formula & space group & case & theory & remark & result \\
\hline
tetragonal CaPd$_2$Ge$_2$ & I4/mmm, tetragonal & crystal structure from r2SCAN & LAK + Boltzmann transport with a constant mean free path & the same calculation in r2SCAN missed its lab check & apparent carrier density 1/(e·abs(⟨R$_H$⟩)) at 295 K 10.1 ×10²² cm⁻³; Hall mobility per nm of mean free path at 295 K 0.556 cm² V⁻¹ s⁻¹ \\
post-perovskite NaIrO$_3$ & - & crystal structure from r2SCAN, cell edges a, c, b in order of increasing length & PBEsol + Boltzmann transport with a constant mean free path & the same calculation in r2SCAN missed its lab check; so anisotropic that a polycrystal's value can lie far from the mean; numerically unsure, as it hardly conducts in one direction & apparent carrier density 1/(e·abs(⟨R$_H$⟩)) at 295 K 2.57 ×10²² cm⁻³ \\
La2Pd2Pb & P4/mbm & r2SCAN structure & r²SCAN + spin-orbit coupling + Boltzmann transport with a constant mean free path & the same calculation in r2SCAN missed its lab check; the mean Hall coefficient's sign depends on the scattering that is assumed & apparent carrier density 1/(e·abs(⟨R$_H$⟩)) at 295 K 22.1 ×10²² cm⁻³; Hall mobility per nm of mean free path at 295 K 0.131 cm² V⁻¹ s⁻¹ \\
NbNiB & Cmcm & r2SCAN structure, axes c < a < b & HSE06 + Boltzmann transport with a constant mean free path & the same calculation in r2SCAN missed its lab check; the mean Hall coefficient's sign depends on the scattering that is assumed; so anisotropic that a polycrystal's value can lie far from the mean & apparent carrier density 1/(e·abs(⟨R$_H$⟩)) at 295 K 2.44 ×10²² cm⁻³; Hall mobility per nm of mean free path at 295 K 1.32 cm² V⁻¹ s⁻¹ \\
tetragonal Hf$_2$Ag & I4/mmm, tetragonal & crystal structure from r2SCAN & PBEsol + Boltzmann transport with a constant mean free path & the same calculation in r2SCAN missed its lab check & apparent carrier density 1/(e·abs(⟨R$_H$⟩)) at 295 K 1.74 ×10²² cm⁻³; Hall mobility per nm of mean free path at 295 K 1.84 cm² V⁻¹ s⁻¹ \\
orthorhombic Mg$_2$Ru$_5$B$_4$ & Pbam, orthorhombic & at the r2SCAN equilibrium geometry, lattice constants ordered c < a < b & r²SCAN + Boltzmann transport with a constant mean free path & this method missed its lab check; so anisotropic that a polycrystal's value can lie far from the mean & apparent carrier density 1/(e·abs(⟨R$_H$⟩)) at 295 K 2.61 ×10²² cm⁻³; Hall mobility per nm of mean free path at 295 K 1.38 cm² V⁻¹ s⁻¹ \\
TiP-type hafnium phosphide & P6$_3$/mmc, hexagonal & crystal structure from r2SCAN & PBEsol + Boltzmann transport with a constant mean free path & the same calculation in r2SCAN missed its lab check & apparent carrier density 1/(e·abs(⟨R$_H$⟩)) at 295 K 0.601 ×10²² cm⁻³; Hall mobility per nm of mean free path at 295 K 3.92 cm² V⁻¹ s⁻¹ \\
YMg4Cu & Cmmm & r2SCAN structure, axes c < a < b & HSE06 + Boltzmann transport with a constant mean free path & the same calculation in r2SCAN missed its lab check; so anisotropic that a polycrystal's value can lie far from the mean & apparent carrier density 1/(e·abs(⟨R$_H$⟩)) at 295 K 3.96 ×10²² cm⁻³; Hall mobility per nm of mean free path at 295 K 0.801 cm² V⁻¹ s⁻¹ \\
rhombohedral lanthanum molybdenum sulfide (LaMo$_6$S$_8$) & R-3, rhombohedral & crystal structure from r2SCAN & LAK + Boltzmann transport with a constant mean free path & the same calculation in r2SCAN missed its lab check; so anisotropic that a polycrystal's value can lie far from the mean & apparent carrier density 1/(e·abs(⟨R$_H$⟩)) at 295 K 0.420 ×10²² cm⁻³; Hall mobility per nm of mean free path at 295 K 2.99 cm² V⁻¹ s⁻¹ \\
hexagonal LuPtIn & P-62m, hexagonal & crystal structure from r2SCAN & LAK + Boltzmann transport with a constant mean free path & the same calculation in r2SCAN missed its lab check; so anisotropic that a polycrystal's value can lie far from the mean & apparent carrier density 1/(e·abs(⟨R$_H$⟩)) at 295 K 2.06 ×10²² cm⁻³; Hall mobility per nm of mean free path at 295 K 2.05 cm² V⁻¹ s⁻¹ \\
Chevrel phase CdMo$_6$Se$_8$ & - & crystal structure from r2SCAN & r²SCAN + Boltzmann transport with a constant mean free path & this method missed its lab check; the bands' parts of the mean Hall coefficient nearly cancel, so unequal scattering could change even its sign & apparent carrier density 1/(e·abs(⟨R$_H$⟩)) at 295 K 0.918 ×10²² cm⁻³; Hall mobility per nm of mean free path at 295 K 1.50 cm² V⁻¹ s⁻¹ \\
orthorhombic La$_2$Au & Pnma, orthorhombic & geometry optimized at the r²SCAN level, axis convention b < a < c & LAK + Boltzmann transport with a constant mean free path & the same calculation in r2SCAN missed its lab check; so anisotropic that a polycrystal's value can lie far from the mean & apparent carrier density 1/(e·abs(⟨R$_H$⟩)) at 295 K 2.61 ×10²² cm⁻³; Hall mobility per nm of mean free path at 295 K 1.15 cm² V⁻¹ s⁻¹ \\
hexagonal Zr$_5$CSb$_3$ & P6$_3$/mcm, hexagonal & crystal structure from r2SCAN & r²SCAN + spin-orbit coupling + Boltzmann transport with a constant mean free path & the same calculation in r2SCAN missed its lab check & apparent carrier density 1/(e·abs(⟨R$_H$⟩)) at 295 K 0.746 ×10²² cm⁻³; Hall mobility per nm of mean free path at 295 K 2.97 cm² V⁻¹ s⁻¹ \\
Mg4Rh7P6 & Im-3m & r2SCAN structure & PBEsol + Boltzmann transport with a constant mean free path & the same calculation in r2SCAN missed its lab check & apparent carrier density 1/(e·abs(⟨R$_H$⟩)) at 295 K 0.847 ×10²² cm⁻³; Hall mobility per nm of mean free path at 295 K 2.56 cm² V⁻¹ s⁻¹ \\
rhombohedral AgMo$_6$S$_8$ & R-3, rhombohedral & crystal structure from r2SCAN & r²SCAN + spin-orbit coupling + Boltzmann transport with a constant mean free path & the same calculation in r2SCAN missed its lab check & apparent carrier density 1/(e·abs(⟨R$_H$⟩)) at 295 K 8.09 ×10²² cm⁻³; Hall mobility per nm of mean free path at 295 K 0.213 cm² V⁻¹ s⁻¹ \\
orthorhombic SrIrIn$_4$ & Pmma, orthorhombic & crystal structure from r²SCAN, cell edges b, c, a in order of increasing length & HSE06 + Boltzmann transport with a constant mean free path & the same calculation in r2SCAN missed its lab check & apparent carrier density 1/(e·abs(⟨R$_H$⟩)) at 295 K 0.818 ×10²² cm⁻³; Hall mobility per nm of mean free path at 295 K 2.52 cm² V⁻¹ s⁻¹ \\